C(O)-Mg(Hf) in monoclinic HfO2 [P21/c] (charge +1, spin 1/2, on the O site with 3 Hf at a mean 2.08 Å, about C1 symmetry, nucleus: Hf with 7 O at 2.01 to 2.27 Å and 1 C at 2.66 Å, 2.66 Å from the atom with the most spin) was studied in r²SCAN on HSE06 geometries (remark: the isotropic part lacks core polarization), where its Hf-177 isotropic HFCC equals 20.9 MHz and its ¹⁷⁷Hf anisotropic hyperfine parameter b (A∥ = a + 2b) equals 1.12 MHz.